Simulation summary

Within DFT (r2SCAN), the (0001) face of Al4Co2Ir (R-3m) (film thickness 6.5 Å) is found to have a theoretical bandgap of 0.0 eV.

Within HSE06+D3(BJ), a 2D sheet of PtVTiSe6 (Cm) (1-layer) (remark: doubtful: the run may have ended in a false, metastable or unconverged electronic or spin state) is found to have a theoretical bandgap of 0.0 eV.

The (001) face of CuScSe2 (C2/m) (film thickness 11.7 Å) was studied in HSE12s, where its theoretical bandgap equals 1.9 eV.

Within hybrid DFT (HSE06), the (100) face of RhIrLaAs2 (P4/nmm) (film thickness 4.3 Å) is found to have a theoretical bandgap of 0.0 eV.